{"compound": "CoGe4Ir", "space_group": "No. 123", "system": "(101) slab, 13.3 Å thick layer", "method": "LDA", "remark": "doubtful: it includes the strain energy of another functional's geometry", "surface energy σ [J/m2]": 1.08}
{"compound": "GeO6Ti2", "space_group": "No. 136", "system": "(001) slab, 13.2 Å thick layer", "method": "LDA+U", "remark": "doubtful: it includes the strain energy of another functional's geometry", "surface energy σ [J/m2]": 2.43}
{"compound": "Ga2Rh2Sr", "space_group": "No. 129", "system": "(100) slab, 6.5 Å thick layer", "method": "MACE-MPA-0 (machine-learned potential)", "surface energy σ [J/m2]": 1.03}
{"compound": "NbPd8Ti2", "space_group": "No. 12", "system": "(001) slab, 12.0 Å thick layer", "method": "PBEsol", "surface energy σ [J/m2]": 2.04}